First-principles data

Within DFT (PBEsol), rhombohedral La₂FeAlO₆ (space group R3̄, No. 148) (-3% biaxial strain in the (0001) plane) is found to have a mean atomic volume of 10.4 Å³ per atom.
A nanosheet of ZnSn₂O₃ was studied in r²SCAN+rVV10, where its E_vac − E_VBM equals 5.30 eV.
rhombohedral TiV₃O₆ (space group R3, No. 146) (+1% biaxial strain in the (0001) plane, other dimensions held) was studied in r2SCAN meta-GGA, where its theoretical band gap E_g equals 0.00 eV.
Within PET-OMat-S (machine-learned potential), trigonal HfZrNbN₃ (space group P3̄m1, No. 164) is found to have a formation energy of -1.54 eV/atom.
Within PBE+D3(BJ), hexagonal MoReSe₄ (space group P6̄m2, No. 187) is found to have a mean atomic volume of 19.3 Å³ per atom.
Within GLLB-SC, a sheet of MoSeTe (+3.6% biaxial strain in its plane) is found to have an electron effective mass of 0.45 m0.
Nb3CrN4 (space group Imm2) was studied in CHGNet 0.3.0 (machine-learned potential), where its mean atomic volume equals 10.5 Å³ per atom.
Within DFT (PBE), rhombohedral ordered Hg₀.₅Zn₀.₅Se₀.₅Te₀.₅ (space group R3m, No. 160) (+2.4% biaxial strain in the (0001) plane, other dimensions held) is found to have a softest optical mode frequency at q = 0 (negative if unstable) of 30.30 cm^-1.